monoclinic ZrO2 (P2_1/c), complex of a C-on-O substitution and a Sr-on-Zr substitution, charge +2, at a 3-fold site of O, C1 symmetry, local vibrational mode: the 3rd highest of 3 by DFT-r2SCAN (remark: its lab check passed, but had no case like this; the structure may be metastable in r2SCAN) => mode frequency (harmonic) 856 cm-1, harmonic vibrational wavenumber after ¹²C → ¹³C isotopic substitution of the defect's C 852 cm-1